| formula | method | enthalpy change of the reaction at 298 K [kJ mol⁻¹] |
|---|---|---|
| gas-phase reaction between SiH₂(CH₃)₂ and OH yielding SiH₂(CH₂)(CH₃) and H₂O by abstraction | PBE0-D3(BJ)//ωB97X-D3(BJ) | -66.4 |